First-principles data

clean W(110), reaction Hf(MeCp)2Me(OMe) → Hf(MeCp)2(OMe)* + Me* (Hf(MeCp)2Me(OMe) = methoxo(methyl)bis(methylcyclopentadienyl)hafnium) at a full inhibitor layer of aniline (bound by aniline → C6H6N* + ½ H2; 2.7 per nm²), less one molecule per cell,, 1.48 nm² supercell by r2SCAN+rVV10 (remark: an unconfirmed saddle) → TS bond length of the reacting Hf–C pair 3.54 Å, TS bond length of the reacting Hf–W pair 4.80 Å, TS bond length of the reacting C–W pair 2.13 Å